1. hydroxylated α-cristobalite SiO2(101) (single silanols, 4.9 OH/nm²), band of the Si-O stretch of OH bonded to Hf and Si (one mode per cell) at the reacting site after the step Hf-O-H* + InMe3 → Hf-O-InMe2* + CH4 (earlier: HfCl4 binds at O-H and loses Cl as HCl, then H2O replaces the grafted group's Cl with OH, releasing HCl (three times)), lateral cell size 1.6 nm²: r2SCAN+rVV10 (remark: not checked against measurements; the product may have lower forms) integrated IR absorption intensity per cell, polarised along the surface normal 36 km/mol